Sr8MnGe (P4/nmm), wavelength: 555, thickness: 10 by r²SCAN -> a* (+ red, − green) -1, b* 5, C* 5, solar absorptance of a flat surface 47 %, daylight transmittance at a film thickness of 10 nm 50 %, spectral bandwidth of optical hyperbolicity 0.00 eV
CuPdPt2O4 (P2/m), gap: HSE06, wavelength: 365, period: 100, width: 30, height: 150 by Meep, on r2SCAN+U -> extinction ratio of the wire grid at 365 nm 15.1 dB, 365 nm transmittance as a wire-grid polarizer 72 %
YZr2N3 (P-3m1) by r²SCAN -> bulk modulus K 231 GPa
NiRhIn2 (Fm-3m) by GGA-PBEsol -> mean atomic volume 15.7 Å³ per atom